compound & space group & theory & maximum Pockels coefficient r$_{max}$ [pm/V] & maximum electro-optic figure of merit n³r [pm/V] & highest n³r normalized by the relative permittivity in the field direction [pm/V] \\
\hline
MoO$_{3}$ & No. 7 & r2SCAN and r2SCAN+rVV10 & 52.3 & 793 & 31.0 \\
PN2H & P212121 & r2SCAN & 2.71 & 17.1 & 2.45 \\
BaAlF$_{5}$ & No. 19 & r2SCAN & 0.70 & 2.29 & 0.28 \\
BaAl(BO3)F2 & P-62c & r2SCAN & 1.18 & 5.26 & 0.60 \\